Calculated properties

Compound	Symmetry	Case	Functional	Remark	Result
ferroelectric orthorhombic hafnium dioxide	-	N-for-O substitution (N_{O}), O site surrounded by 4 Hf atoms averaging 2.18 Å away, m_tot(q = +5) = 0 μB, m_tot(q = +4) = 1 μB, q = +4 not in its ground-state configuration	DFT (r2SCAN)	it has rearranged away from the named sites; one charge is never the lowest (negative U); an unsure charge correction; a lower structure may be missing; such values missed their lab check	lattice relaxation energy in charge state +4, starting from the relaxed structure of charge state +5 4.07 eV
diamond cubic elemental silicon	-	Cu-Zn pair (Cu_{i}–Zn_{Si}), overall spin moment 2 μB when the defect charge is +1, 1 μB when it is 0	DD-r2SCAN	the spin is unsure; from an extrapolated curve; such values missed their lab check	lattice relaxation energy in charge state +1, starting from the relaxed structure of charge state 0 0.08 eV; Huang–Rhys factor in charge state +1, starting from the geometry of charge state 0 4.0
monoclinic zirconium oxide	P21/c, no. 14	N-for-O substitution (N_{O}), O site surrounded by 4 Zr atoms averaging 2.21 Å away, m_tot(q = 0) = 1 μB, m_tot(q = -1) = 0 μB, q = 0 not in its ground-state configuration	DFT (r2SCAN)	one charge is never the lowest (negative U); from an extrapolated curve; such values missed their lab check	lattice relaxation energy in charge state 0, starting from the relaxed structure of charge state -1 0.90 eV; Huang–Rhys factor in charge state 0, starting from the geometry of charge state -1 22
low quartz (silicon(IV) oxide)	-	Cu-B pair (Cu_{i}–B_{Si}), overall spin moment 0 μB when the defect charge is 0, 1 μB when it is -1	DD-r2SCAN	one charge is never the lowest (negative U); from an extrapolated curve; such values missed their lab check	lattice relaxation energy in charge state -1, starting from the relaxed structure of charge state 0 2.41 eV; Huang–Rhys factor in charge state -1, starting from the geometry of charge state 0 65